{"compound": "Ti4Co9Al3", "space_group": "Pm-3m", "method": "r2SCAN meta-GGA", "modulus of rigidity [GPa]": 109, "Young's modulus E [GPa]": 269}
{"compound": "TlAg2InS4", "space_group": "I-4", "method": "r²SCAN+rVV10", "modulus of rigidity [GPa]": 12, "Young's modulus E [GPa]": 35}